Calculated properties

1. PtNiGeSi (space group P2_1/m, #11), +6.75% [001]/[010] shear strain: r²SCAN electronic density of states near the Fermi level (within about 0.2 eV) 0.350 states/eV per atom
2. LiIn3 (space group P6_3/mmc, #194): PET-OMat-S (machine-learned potential) E_form -0.15 eV atom⁻¹
3. Ti7CN6 (space group R-3m, #166), -2.4% uniaxial strain parallel to [1-100]: PET-MAD-S 1.6 (machine-learned potential) average volume per atom 9.5 Å³ per atom
4. zinc-blende cadmium(II) selenide (space group F-43m, #216): GW (G₀W₀@PBE) calculated bandgap 1.27 eV; vs observed: band gap = 1.7 eV (zincblende, 300 K)